Calculations on Al(CH3)ClI adsorbed on Al-terminated D023-ZrAl3(110) with rev-vdW-DF2 (remark: some starts fell apart, so it may be short-lived) yield a shortest adsorbate-to-substrate Al–Zr bond distance of 2.92 Å, a shortest Al-Al bond length at the adsorbate/surface interface of 2.96 Å, a shortest adsorbate-to-substrate Cl–Al bond distance of 2.33 Å, a shortest adsorbate-to-substrate I–Al bond distance of 2.74 Å, an adsorbate Al–C bond length of 1.98 Å and an adsorbate C–H bond length of 1.10 Å.